Computed values

amorphous Ga2O3, O atom (bonded to 3 Ga; 2.46 Å from the defect) at an O vacancy with one H 2.9 Å away (charge -1; as H on metal; the missing O was bonded to 3 Ga; the metals nearest to the vacant site are Ga at 1.3 Å, Ga at 1.6 Å, Ga at 2.6 Å, Ga at 3.5 Å and Ga at 3.5 Å) by HSE06 on r2SCAN geometries (remark: such values missed their lab check; a learned potential made the glass; metals trap two of the electrons) => oxygen-17 quadrupolar coupling C_Q 4.59 MHz
reaction AlH(CH3)2F* + RuF4* → Ru(CH3)F4* + AlH(CH3)F* on the Al/Ru-terminated RuAl(110) surface by harmonic transition-state theory on RPBE//rev-vdW-DF2 (remark: only an estimate, as no saddle converged) => 200 °C forward rate constant per site at unit coverages, log10(k/s⁻¹) 0.0, 300 °C forward rate constant per site at unit coverages, log10(k/s⁻¹) 2.2, 400 °C forward rate constant per site at unit coverages, log10(k/s⁻¹) 3.8, base-10 logarithm of the per-site reverse rate constant in s⁻¹ at 300 °C and unit coverages -2.7
α-cristobalite SiO2(101) at 4.9 NH2/nm², etch step (*O)3Si(NH2) + HF(g) + H2O(g) → (*O)2SiF(NH2) + *OH + H2O(g) (HF breaking the Si-O back bond, with H2O as the proton's relay), simulation cell of 1.63 nm² by HSE06-D3(BJ)//r2SCAN+rVV10 (remark: the surface is metastable, as it has a lower form) => calculated initial thin-slab band gap including surface states 6.05 eV, E_HOMO − E_vac of the slab before reaction -6.70 eV, slab LUMO energy vs. vacuum before the reaction step -0.64 eV, calculated E_LUMO − E_HOMO of the reacted thin slab (surface states counted, any gas product removed) 6.07 eV, highest occupied eigenvalue of the reacted slab, referenced to the vacuum level, with no gas-phase products present -6.88 eV, lowest unoccupied eigenvalue of the reacted slab, referenced to the vacuum level, with no gas-phase products present -0.80 eV
bond scission of adsorbed CH3C(CH3)OH that gives CH3C(CH2)OH* and H* on platinum (111) by optB88-vdW//rev-vdW-DF2 (remark: the same calculation in rev-vdW-DF2 missed its lab check) => transition-state energy relative to the adsorbed reactant 0.84 eV
F-covered Au(111) at a coverage of 13.7 F atoms/nm², starting from the clean surface, reaction HF(g) → F(surface) + 1/2 H2(g), surface area of 0.87 nm² per cell by RPBE//r2SCAN+rVV10 (remark: r2SCAN+rVV10 missed its lab check; a rebuilt layer, which a real surface needn't reach) => integral reaction energy at this coverage, averaged from zero coverage 1.39 eV
cleavage of the Ti–O bond by aqueous F⁻ in the Ti(OH)F2-OTi(OH)3 cluster model of TiO2, 3 additional explicit water molecules, 1 M etchant, pathway in which the metal first binds the incoming group by PBE0-D3(BJ)/SMD//B3LYP-D4 (remark: this method missed its lab check; the change with temperature is unreliable; the metal has fewer neighbors than in many solids, so may react far more easily than its film; the metal may hold too few waters; ωB97M-V's barriers on metals are below measured ones; forms with a further bridge, which can be much lower, were left out) => base-10 logarithm of the per-bond Eyring rate in s⁻¹ at 80 °C and an etchant concentration of 1 mol L⁻¹ 8.2
amorphous phase of In-Ga-Zn-O with 2:3:1 cation stoichiometry, Ga atom (bonded to 5 O at 1.86 to 2.03 Å), pristine, quenched model 3 by HSE06 on r2SCAN geometries (remark: such values missed their lab check; a learned potential made the glass) => NQCC C_Q for Ga-71 -12.2 MHz
HfZrO4 (space group P-1), interstitial Mn, an ordered alloy by r2SCAN with HSE06 band edges (remark: a lower state may be missing; less sure for a partly filled d or f shell; an unsure finite-size correction; the host's gap may be too narrow) => (3+/4+) transition level above the valence band 0.68 eV, (3+/4+) transition level below the conduction band 4.70 eV
SiBr2CH3 adsorbed on Si-terminated ZrSi2(021) (axes c < a < b) by rev-vdW-DF2 => shortest adsorbate-surface Si-Si bond length 2.32 Å, minimum adsorbate–surface Br–Zr distance 3.12 Å, d_C–H of the adsorbed species 1.10 Å, d_C–Si of the adsorbed species 1.87 Å, maximum Si–Br bond distance in the adsorbate 2.31 Å
the reaction Sc(N(CH3)2)2* → Sc(N(CH3)2)* + N(CH3)2* on Sc/Si-terminated ScSi(010) (axes c < a < b) by r2SCAN+rVV10//rev-vdW-DF2 (remark: this method puts whole depositions too far uphill) => reaction energy E_rxn, non-interacting separate adsorbates 1.00 eV
Li_i in amorphous W2C, initially placed in the largest voids and relaxed, averaged over sites by RPBE on r2SCAN geometries (remark: the same calculation in r2SCAN missed its lab check; a learned potential made the glass; the glass settled further at some sites; other atoms move most in some hops; single hops understate the barrier to diffusion) => lowest single-hop migration barrier 2.55 eV, dissolution energy at the saddle point of the lowest-barrier hop, relative to bulk Li 2.53 eV
amorphous InGaZnO4 surface with 6.9 OH groups per nm², band of the antisymmetric deformation of CH3 bonded to Sn (6 modes per cell) at the reacting site before the step O-SnMe3* + H2O → O-SnMe2(OH)* + CH4 (earlier: SnMe4 binds at O-H and loses Me as CH4), in-plane cell area of 1.2 nm² by PBEsol (remark: such values missed their lab check in r2SCAN+rVV10; one small patch, and a learned potential made the glass) => ω_harm (intensity-weighted mean) 1378 cm⁻¹
Al2O3 layer on the (001) surface of silicon, Si atom (bonded to 2 O at 1.70 to 1.80 Å and 2 Si at 2.41 to 2.44 Å; 0.0 Å from the defect's centre; 0.1 Å into the Si from the interface) at a Si dangling bond (backed by two Si and one O) (charge +1; 0.1 Å into the Si from the interface) in a stack by r2SCAN ΔSCF on HSE06 geometries (remark: atoms' shifts narrowly missed their lab check; one small model of the interface; the frozen core made Si's shifts 12% too large in test molecules) => Si 2p BE shift vs. the same atom without the defect 1.91 eV
polar orthorhombic (Pca21) ZrO2 with Er on 6.25% of the cation sites and compensating vacancies on 1.56% of the O sites, (111) film at +2% biaxial strain, one quasi-random Zr30Er2O63 cell, uniform polarization reversal with the polar and spacer layers swapping roles by HSE06 on r2SCAN+rVV10 geometries (remark: not checked against measurements) => polarisation switching barrier 14.3 meV per formula unit
monoclinic (P21/c) HfO2 with Sr on 3.12% of the cation sites and compensating vacancies on 1.56% of the O sites, clamped to the polar phase's (001) plane at +2% biaxial strain, in its own lowest orientation, one quasi-random Hf31SrO63 cell by PBEsol (remark: not checked against measurements) => energy relative to the polar o-phase (Pca2_1) film -76.5 meV per formula unit
m-zirconium(IV) oxide, nearest-neighbor La_{Zr}–Al_{Zr} pair, charge -1, spin 1/2, about C1 symmetry, nucleus: O with 1 Al at 1.88 Å, 1 O at 2.12 Å, 1 Zr at 2.15 Å and 1 La at 2.50 Å, with the most spin by r2SCAN on HSE06 geometries (remark: this charge is never the stable one) => ¹⁷O C_Q -7.25 MHz, ∫(ρ↑ − ρ↓) dV over the atom's Voronoi cell 0.482 electrons
clean (0001) surface of β-Si3N4, N atom (in C5H16NSi2; bonded to H and 2 Si, and to Si of the surface; donating an H bond to N) of reacted SiMe3(NHSiMe3) (split into C5H16NSi2 (on N and Si) and CH3 (on Si)), adsorption density 0.67 nm⁻² by HSE06 ΔSCF on r2SCAN+rVV10 geometries (remark: its lab check passed, but had no case like this; the surface is metastable, as it has a lower form; other products may be lower) => N 1s core ionization energy (relative to the vacuum level of the surface with no adsorbate, calibrated using one experimental peak) 404.58 eV, N 1s core-level shift with respect to the substrate line 1.92 eV
SiO2 on Si0.75Ge0.25(110) strained to Si, Si atom (bonded to 1 O at 1.64 Å, 1 N at 1.82 Å and 2 Si at 2.43 to 2.47 Å; bonded to the added N; 0.8 Å into the Si0.75Ge0.25 from the interface) at a Si dangling bond (backed by three Si, a centre of the Pb family) with N in place of the Si (charge 0; 1.2 Å into the Si0.75Ge0.25 from the interface) in a stack by HSE06 ΔSCF (remark: atoms' shifts narrowly missed their lab check; one small model of the interface; the frozen core made Si's shifts 12% too large in test molecules) => Si 2p XPS chemical shift relative to the average binding energy inside defect-free Si0.75Ge0.25 1.89 eV
pristine Ag(111), O atom (in ClMoO2; bonded to Mo) of the adsorbed product of the step MoO2Cl2 → MoO2Cl* + Cl*, adsorption density 0.87 nm⁻² by r2SCAN ΔSCF on r2SCAN+rVV10 geometries (remark: its lab check passed, but had no case like this; the product may have lower forms) => BE(O 1s) relative to the Fermi edge with single-line experimental calibration 529.97 eV
bare GaN(10-10), etch step *Ga + *NH2 + HBr(g) → *Ga-Br + NH3(g) (HBr turning NH2 into NH3; once the site has reacted with 2 HBr), 0.99 nm² cell by RPBE//r2SCAN+rVV10 (remark: not checked against measurements) => E(separated products) − E(separated reactants) 0.36 eV
W(NtBu)2(NMe2)2 adsorbed on W(110), with half a layer of O in threefold hollows (2×1), molecular adsorbate, areal density 0.59 nm⁻² by r2SCAN+rVV10 => shortest W-O bond length between adsorbate and surface 2.25 Å, shortest N-W bond length between adsorbate and surface 2.35 Å, largest-magnitude change in W-N bond length on adsorption (signed) 0.201 Å, largest-magnitude change in C-N bond length on adsorption (signed) 0.039 Å
rhodium aluminide (RhAl) (space group Pm-3m), vacancy-mediated migration of Sb, substitutional on the Al site, paired with V_Al by RPBE on r2SCAN geometries (remark: not checked against measurements; an upper bound; activation energies built on it missed their lab check) => barrier to long-range 3D migration 2.05 eV, maximum saddle-point energy of the dopant-moving jumps, with the lowest dopant–vacancy pair as zero 1.97 eV
aqueous-phase attack of the OH⁻ ion that cleaves the Si–N bond of SiF3-NHSiH3 (a cluster representing silicon nitride), no additional explicit H2O molecules, 1 mol/L etchant, associative route by LC-ωPBE-D3(BJ)/SMD//B3LYP-D4 (remark: this method missed its lab check; with so few waters the separated reactants lie too high, so the etchant seems too reactive) => relative Gibbs energy of the pre-reactive complex (25 °C, separated reactants as zero) -40.6 kJ/mol, ΔG‡(TS1) vs. separated reactants (Si–O formation + H transfer, 25 °C) 12.7 kJ/mol, relative Gibbs energy of the intermediate adduct (25 °C, separated reactants taken as zero) -130.5 kJ/mol, Gibbs free energy ΔG at 25 °C of the second transition state, in which the Si–N bond breaks and H is transferred, referenced to infinitely separated reactants -14.7 kJ/mol, free energy of the product complex with respect to the isolated reactants at 25 °C -99.3 kJ/mol
conversion of aqueous [Mn(H2PO4)(H2O)5]⁺ and H2PO4⁻ into dissolved [Mn(H2PO4)2(H2O)4] plus H2O, ligand, in any protonation state: phosphate by r2SCAN-D4/SMD//B3LYP-D4 with 12 explicit outer waters (remark: the same calculation in ωB97M-V/SMD missed its lab check; the method's mean absolute error on like measurements is 2.9 log units) => decadic logarithm of the complexation constant at 25 °C 0.5